YRu6P4 (space group P-6m2), neutral P vacancy (9-fold site), 33-atom cell by HSE12s => density of states within about 0.4 eV of the Fermi level 0.459 states/eV per atom
Cu1 In1 Mg1 Ti1, (110) slab, about 11 Å thick by N12 => density of states within about 0.2 eV of the Fermi level 0.992 states/eV per atom